Crystal	Space group	Case	Theory	Remark	Result
HfZrO4	Pc	F on O's site, polar orthorhombic phase, Hf and Zr in alternate (001) planes, charge -1, on the O site with 2 Zr at 2.03 to 2.16 Å and 1 Hf at 2.13 Å	r²SCAN	such values missed their lab check, which had only other elements	initial-state Zr 3d BE shift vs. pristine bulk (one atom at 2.2 Å from the defect center, lower-valued of 2 distinct environments there) -0.80 eV; initial-state Zr 3d core-level binding energy shift relative to the pristine crystal for an atom 2.2 Å from the defect center (higher value of 2 inequivalent site types at that distance) -0.02 eV; Hf 4f initial-state CLS (binding-energy scale, perfect-crystal reference) of one atom at a distance of 2.3 Å from the defect centre 0.18 eV; Hf 4f initial-state CLS (binding-energy scale, perfect-crystal reference) of one atom at a distance of 3.3 Å from the defect centre -0.17 eV; Hf 4f initial-state CLS (binding-energy scale, perfect-crystal reference) of one atom at a distance of 4.8 Å from the defect centre -0.55 eV; Zr 3d initial-state CLS (binding-energy scale, perfect-crystal reference) of one atom at a distance of 4.9 Å from the defect centre -0.29 eV
monoclinic ZrO₂	-	nearest-neighbor V_Zr–Cl_O pair, charge state -3, at the O site coordinated by 3 Zr at 2.05–2.16 Å	r²SCAN	such values missed their lab check, which had only other elements	Zr 3d initial-state CLS (binding-energy scale, perfect-crystal reference) of one atom at a distance of 3.0 Å from the defect centre -0.39 eV; initial-state Zr 3d BE shift vs. pristine bulk (one atom at 3.2 Å from the defect center, lower-valued of 2 distinct environments there) -0.82 eV; initial-state Zr 3d core-level binding energy shift relative to the pristine crystal for an atom 3.2 Å from the defect center (higher value of 2 inequivalent site types at that distance) -0.57 eV; Zr 3d initial-state CLS (binding-energy scale, perfect-crystal reference) of one atom at a distance of 3.3 Å from the defect centre -0.29 eV; Zr 3d initial-state CLS (binding-energy scale, perfect-crystal reference) of one atom at a distance of 4.1 Å from the defect centre -0.88 eV